alpha-cristobalite silicon(IV) oxide; HSE06@PBE; calculated band gap 7.53 eV; vs experiment: SiO2 (phase not stated): band gap = 9.0 eV (indirect)